hybrid DFT (HSE06) predicts that tetragonal NbBiO5 [No. 85] has a theoretical smallest direct gap of 2.181 eV. hybrid DFT (HSE06) gives orthorhombic ScZnRhO4 [No. 74] (+1.5% biaxial strain parallel to (100)) a theoretical smallest direct gap of 2.569 eV. DD-RSH-CAM gives trigonal CsPbIrH6 [No. 156] a theoretical smallest direct gap of 3.882 eV. hybrid DFT (HSE06) predicts that Sr4AsSbBr2 [P2/m] has a theoretical smallest direct gap of 1.665 eV and a hole mass (harmonic mean over directions) of 0.571 m_e.